| compound | case | theory | remark | result |
|---|---|---|---|---|
| Mn substituting for Ni at the Σ5 (210)[001] symmetric tilt grain boundary in NiAl with the CsCl structure | preferred segregation site, areal solute density 1/0.73 nm⁻² | r2SCAN | - | distance between the manganese solute and its closest nickel neighbor 2.42 Å; distance between the manganese solute and its closest aluminum neighbor 2.53 Å; Hirshfeld magnetic moment of the Mn solute 3.45 μ_B; manganese solute atomic volume from Voronoi analysis 13.0 Å3 |
| Mn substituting for Al at the coincidence interface of NiAl(110) with Si-terminated 3C-SiC(111) | minimum-energy site, areal solute density 1/1.16 nm⁻², commensurate 10:14 surface cells, θ = 10.9°, ε(SiC) = 1.4%, -0.6% | r2SCAN | an idealized interface, with no sites tried inside the SiC | distance between the manganese solute and its closest nickel neighbor 2.51 Å; distance between the manganese solute and its closest silicon neighbor 2.65 Å; distance between the manganese solute and its closest aluminum neighbor 2.75 Å; distance between the manganese solute and its closest carbon neighbor 3.01 Å; QTAIM charge of the Mn solute 0.62 e; Hirshfeld magnetic moment of the Mn solute 3.80 μ_B |